Simulation summary

HISS gives C at the N site near the GaN(0001) interface with Al₂O₃ on top (4.1 Å from the Al₂O₃/Ga-face GaN(0001) interface (interface 1), on the GaN side) (remark: one site in one model; shallow levels aren't counted) an equilibrium charge state with E_F = E_VBM of GaN of 1 e and a stable defect charge state at E_F = E_C of GaN of -1 e. TASK predicts that an N dangling bond (backed by two Si) near the interface of Si3N4 on the polar faces of GaN (1.8 Å into the amorphous Si3N4 from interface 2, the N face, (000-1), of GaN against Si3N4) (remark: one site in one model; shallow levels aren't counted) has an equilibrium charge state with E_F = E_VBM of GaN of 0.00 e and a stable defect charge state at E_F = E_C of GaN of -1 e. TASK gives Si_Ga near the interface of the SiO₂-capped polar faces of GaN (3.3 Å into the GaN from interface 1 (Ga-face (0001) GaN against SiO₂), site bonded to 4 N) (remark: one site in one model; shallow levels aren't counted) an equilibrium charge state with E_F = E_VBM of GaN of 1 e and a stable defect charge state at E_F = E_C of GaN of 0.00 e. DFT-HSE06 gives an N vacancy near the heterointerface of Al₀.₅Ga₀.₅N grown pseudomorphically on GaN(0001) (6.1 Å into the GaN from interface 2 (N-face (0001̄) GaN against Al₀.₅Ga₀.₅N), site bonded to 4 Ga) (remark: one site in one model; shallow levels aren't counted) an equilibrium charge state with E_F = E_VBM of GaN of 3 e and a stable defect charge state at E_F = E_C of GaN of -1 e.